Compound & Method & Remark & Result \\
\hline
a-LaSiTiO$_{x}$N$_{y}$ (La:Si:Ti = 48:47:5, O:N = 77:23) & HSE06 & a learned potential made the glass & calculated band gap including tail states 3.98 eV \\
a-H$_{26}$N$_{22}$O$_{10}$Si$_{42}$ (density 2.131 g/cm³) & r2SCAN & a learned potential made the glass & static relative permittivity 7.33 \\
a-Zr$_{0.4}$La$_{0.38}$Ba$_{0.15}$Ge$_{0.07}$O$_{1.66}$ & r²SCAN+rVV10 & a learned potential made the glass & mass density ρ$_{m}$ 5.627 g/cm^3; elastic modulus 90.2 GPa; mean coordination of the cations 6.30; mean bond length 2.353 Å; formation energy per atom (E$_{form}$) -3.50 eV/atom \\
a-As$_{5}$Se$_{73}$Te$_{22}$ & r²SCAN+rVV10 & a learned potential made the glass & mass density ρ$_{m}$ 4.657 g/cm^3; elastic modulus 13.4 GPa; CN_avg 2.14; mean bond length 2.491 Å \\
a-Al$_{0.54}$Hf$_{0.46}$O$_{1.73}$ & r²SCAN with HSE06's shift & a learned potential made the glass & calculated E$_{g}$ (Tauc) 5.78 eV; refractive index at a wavelength of 633 nm 1.905 \\
a-Si$_{0.59}$Mg$_{0.33}$Al$_{0.08}$O$_{1.63}$ & r²SCAN with HSE06's shift & a learned potential made the glass & calculated E$_{g}$ (Tauc) 6.17 eV; refractive index at a wavelength of 633 nm 1.564 \\
a-Sn$_{0.49}$Al$_{0.4}$In$_{0.11}$O$_{1.745}$ & r²SCAN+rVV10 & a learned potential made the glass & mass density ρ$_{m}$ 5.595 g/cm^3; elastic modulus 145 GPa; mean coordination of the cations 5.42; mean bond length 1.992 Å; formation energy per atom (E$_{form}$) -2.28 eV/atom \\
a-Sc$_{0.38}$Hf$_{0.33}$La$_{0.29}$O$_{1.665}$ & r²SCAN+rVV10 & a learned potential made the glass & mass density ρ$_{m}$ 6.555 g/cm^3; elastic modulus 117 GPa; mean coordination of the cations 6.31; mean bond length 2.232 Å; formation energy per atom (E$_{form}$) -3.76 eV/atom \\
amorphous Al47Zr26Hf22Y5 oxynitride with 46% N & r2SCAN & a learned potential made the glass & static relative permittivity 18.0 \\
a-Mg$_{0.45}$Hf$_{0.31}$Zr$_{0.24}$O$_{1.55}$ & r²SCAN with HSE06's shift & a learned potential made the glass & calculated E$_{g}$ (Tauc) 5.55 eV; refractive index at a wavelength of 633 nm 1.962 \\
amorphous Ni41Co21Nb19Ta19 & r2SCAN & a learned potential made the glass & mass density ρ$_{m}$ 10.98 g/cm^3; CN_avg 12.3; mean bond length 2.667 Å; formation energy per atom (E$_{form}$) -0.0700 eV/atom \\
a-Al$_{0.48}$Ca$_{0.3}$Si$_{0.22}$O$_{1.46}$ & r2SCAN & a learned potential made the glass & static relative permittivity 8.60 \\